First-principles data

crystal  case  method  remark  Zr-91 spin-dipolar hyperfine constant A$_{dip}$ (A∥ = A$_{iso}$ + 2A_dip) [MHz]
monoclinic ZrO$_2$  complex of tantalum at the zirconium position and interstitial oxygen, charge 0, spin 1/2, about C1 symmetry, nucleus: Zr with 8 O at 2.05 to 2.39 Å, 2.19 Å from the atom with the most spin  HSE06  this charge is never the stable one; the isotropic part lacks core polarization  0.49